DFT results

With r2SCAN+U, we obtain for Cr(BF4)F (C2/c) an energy of formation of -2.9 eV/atom.
With r2SCAN, we obtain for Li2O2 (C2/m) an energy of formation of -1.5 eV/atom. In experiments on Li2O2 (hexagonal, P63/mmc), the formation enthalpy is -632.62 kJ/mol, or -1.6392 eV/atom (298 K).
Calculations on Bi5Zr2O12 (C2/m) with r2SCAN yield an energy of formation of -1.9 eV/atom.
With r2SCAN, we obtain for CsCl-type LaIn (Pm-3m) an energy of formation of -0.6 eV/atom.